GGA-PBEsol run on tetragonal ordered Sn0.5Ge3.5C (space group I-4m2), -1% isotropic strain within the (100) plane finished: computed band gap = 0.00 eV